First-principles data

RPBE gives a single adatom of Ru on Cu(111) with one quarter of its top-layer sites taken by Zn (remark: the same calculation in r2SCAN+rVV10 missed its lab check on metal adatoms; the added element's arrangement is assumed) an adatom binding energy relative to the free atom (negative = bound) of -2.978 eV.

DFT (PBEsol) predicts that a homoepitaxial Al adatom on Al(111) (remark: the same calculation in r2SCAN+rVV10 missed its lab check on metal adatoms) has an adatom binding energy relative to the free atom (negative = bound) of -2.974 eV.

RPBE predicts that a single Ru adatom on W(110) with Mo in a quarter of its top layer (remark: the same calculation in r2SCAN+rVV10 missed its lab check on metal adatoms; the added element's arrangement is assumed) has an adatom binding energy relative to the free atom (negative = bound) of -6.190 eV.

DFT (PBEsol) gives a single Ru adatom on Zn(0001) (remark: the same calculation in r2SCAN+rVV10 missed its lab check on metal adatoms; the adatom is partly embedded, or the surface buckles under it) an adatom binding energy relative to the free atom (negative = bound) of -4.882 eV.

DFT (PBEsol) gives a single adatom of W on Ru(0001) with one quarter of its top-layer sites taken by Sn (remark: the same calculation in r2SCAN+rVV10 missed its lab check on metal adatoms; the added element's arrangement is assumed) an adatom binding energy relative to the free atom (negative = bound) of -7.083 eV.

r2SCAN+rVV10 gives a single tantalum atom on the (111) face of platinum (remark: this method missed its lab check on metal adatoms; the program warned about an electronic state) an adatom binding energy relative to the free atom (negative = bound) of -8.315 eV.

r2SCAN+rVV10 predicts that an isolated Cu adatom on Ti(0001) under 1.5% biaxial tensile strain (remark: this method missed its lab check on metal adatoms) has an adatom binding energy relative to the free atom (negative = bound) of -3.601 eV.

rev-vdW-DF2 gives an isolated Cu adatom on the clean, Ti-terminated TiN(111) surface (remark: the same calculation in r2SCAN+rVV10 missed its lab check on metal adatoms; the program warned about an electronic state) an adatom binding energy relative to the free atom (negative = bound) of -3.582 eV.

DFT (PBEsol) predicts that a single boron atom on the (111) face of silver (remark: not checked against measurements) has an adatom binding energy relative to the free atom (negative = bound) of -3.712 eV.

r2SCAN+rVV10 predicts that a single cobalt atom on the (100) face of molybdenum (remark: this method missed its lab check on metal adatoms; functionals disagree on its spin; the slab's magnetism may be an artefact) has an adatom binding energy relative to the free atom (negative = bound) of -4.526 eV.

RPBE predicts that a single adatom of Cu on Co(0001) with one quarter of its top-layer sites taken by W (remark: the same calculation in r2SCAN+rVV10 missed its lab check on metal adatoms; the added element's arrangement is assumed) has an adatom binding energy relative to the free atom (negative = bound) of -2.818 eV.

r2SCAN+rVV10 gives a single S adatom on bare θ-TaN(0001), ending in Ta (remark: not checked against measurements; the program warned about an electronic state; the slab's magnetism may be an artefact) an adatom binding energy relative to the free atom (negative = bound) of -7.207 eV.

r2SCAN+rVV10 gives an isolated Ru adatom on one Rh layer pseudomorphic with Ir(111) (remark: this method missed its lab check on metal adatoms; the added element's arrangement is assumed) an adatom binding energy relative to the free atom (negative = bound) of -4.638 eV.

r2SCAN+rVV10 gives a single rhodium adatom on the silicon (100)-(2×1) surface with one chlorine atom bonded to every dimer atom (remark: this method missed its lab check on metal adatoms; the adatom is metastable, as it's lower once it enters or rearranges the surface; it lies within the top layers, so is no ordinary adatom) an adatom binding energy relative to the free atom (negative = bound) of -4.696 eV.

rev-vdW-DF2 gives a single Ta adatom on bare TaC(100) (remark: the same calculation in r2SCAN+rVV10 missed its lab check on metal adatoms) an adatom binding energy relative to the free atom (negative = bound) of -5.282 eV.

r2SCAN+rVV10 gives a single Cl adatom on monolayer WSe2 (remark: not checked against measurements) an adatom binding energy relative to the free atom (negative = bound) of -0.973 eV.